| crystal | symmetry | case | theory | min. optical phonon freq. at Γ (imag. as negative) [1/cm] |
|---|---|---|---|---|
| GaPbBi2 | Fm-3m | - | PBEsol | 57.60 |
| CdSbAs | P3m1 | - | r²SCAN | 88.71 |
| CuHfF6 | R-3 | - | PET-OMat-S (machine-learned potential) | -104.8 |
| lutetium niobate (LuNbO4) | I41/amd | - | MACE-MPA-0+D3(BJ) (machine-learned potential) | 48.31 |
| Pd2NiSn | P4/nmm | - | PBEsol | 89.69 |
| RbUO3 | Pm-3m | - | PBEsol | 107.3 |
| BaGaBO4 | Pnma | - | MACE-MPA-0 (machine-learned potential) | -117.6 |
| Hf2ScN | P63/mmc | - | PBEsol | 37.35 |
| NiAl3 | Pmmm | +0.8% biaxial strain in the (001) plane | PET-OMAD-S (machine-learned potential) | 149.2 |
| ordered AlTe0.5Se0.5 | P-6m2 | - | HSE06+D3 | 13.41 |
| AuSnCo6In4 | P3m1 | - | MACE-MPA-0 (machine-learned potential) | 36.42 |
| MgCu8 | I4/mmm | - | PET-OMAD-S (machine-learned potential) | 124.5 |
| YAuTe2 | P-3m1 | - | PBEsol | 41.92 |
| monoclinic tetrathiafulvalene (C6H4S4) | - | - | rVV10 | 40.46 |
| PbSnS3 | P4/mbm | - | MACE-MPA-0 (machine-learned potential) | -102.6 |
| MgZr3Ir2NiIn2 | Amm2 | - | PBEsol | 96.86 |